First-principles data

When Zn$_{6}$Fe$_{6}$Y [Immm] is calculated with r2SCAN meta-GGA, the Drude plasma energy ħΩ_p is 2.12 eV, the square root of the mean-square Fermi velocity is 1.98 ×10⁵ m/s, the product of electrical resistivity ρ and carrier mean free path λ is 23.6 ×10⁻¹⁶ Ω m², the minimum plasma frequency is 1.52 eV, the maximum plasma energy ħω_p is 2.51 eV and the resistivity scaling figure of merit ρλ for the best axis is 16.8 ×10⁻¹⁶ Ω m².
We ran r²SCAN+U on V$_{3}$RbCs$_{2}$F$_{12}$ [P$\bar{1}$] and found that its shear modulus of elasticity is 20.0 GPa, its elastic modulus is 50.0 GPa, its Poisson ratio (ν) is 0.25, its mass per unit volume is 3.94 g/cm^3, its K is 30.6 GPa and its universal elastic anisotropy (A$_{U}$) is 0.88.
When perovskite RuCaO$_{3}$ is calculated with r2SCAN meta-GGA, the maximum ρλ over the transport axes is 26.5 ×10⁻¹⁶ Ω m² and the spin polarization of the current is -100 %.
When In$_{2}$Ba$_{5}$Sb [I4/mcm] is calculated with r2SCAN meta-GGA, the magnetization is 0.072 T and the spin polarisation P(E$_{F}$) is 14 %.